Calculated properties

When the reaction CH3(g) + H* → CH4(g) (abstraction by a radical) at a surface Ge atom on H-covered Ge(001)-2×1 (2.56 nm² cell) is calculated with rev-vdW-DF2//r²SCAN+rVV10 (remark: r2SCAN+rVV10 missed its lab check on barriers), the activation barrier relative to the adsorbed state is -0.02 eV, the apparent barrier referenced to separated reactants is -0.15 eV, the energy barrier of the reverse surface reaction, from adsorbed products is 1.69 eV and the maximum uphill energy along the full pathway through desorption, from any state to any later one is 0.12 eV.
We ran HSE06-D3(BJ)//r²SCAN+rVV10 on the reaction O-InMe(dmp)* + NH3 → O-In(NH2)(dmp)* + CH4 (co-reactant's ligand exchange; following O-H* + InMe2(dmp) → O-InMe(dmp)* + CH4; the grafted In is bonded to one O of the surface; dmp = 3-dimethylaminopropyl) on α-cristobalite SiO2(101) at a hydroxyl coverage of 4.9 nm⁻² (one OH per silanol Si) (1.63 nm² cell) (remark: r2SCAN+rVV10 missed its lab check on barriers; a higher saddle may lie on the way) and found that its energy barrier relative to the adsorbed reactants is 1.38 eV and its E(TS) − E(separated reactants) is 0.67 eV.